DFT results

With LAK on r2SCAN geometries, we obtain for an O atom (bonded to 1 In, 1 Ga and 1 Zn; 3.54 Å from the defect) at interstitial H (charge -1; as H on metal; nearest metals Ga at 1.6 Å, Zn at 2.1 Å, Ga at 3.2 Å, Zn at 3.4 Å and In at 3.7 Å) in low-density amorphous InGaZnO4 (4.75 g/cm³) (remark: such values missed their lab check; a learned potential made the glass; usually not the lowest form at this charge) a quadrupole coupling C_Q of ¹⁷O of 4.22 MHz.
With PBEsol, we obtain for the band of the Si-H stretch of SiH bonded to three Si (one mode per cell) at the reacting site after the step SbH3(g) → SbH2* + H* (at the two atoms of one dimer (bare Si and bare Si)) on adsorbate-free Si(001)-(2x1) (lateral cell size 2.4 nm²) (remark: the product may have lower forms) a harmonic wavenumber of 2100 cm-1.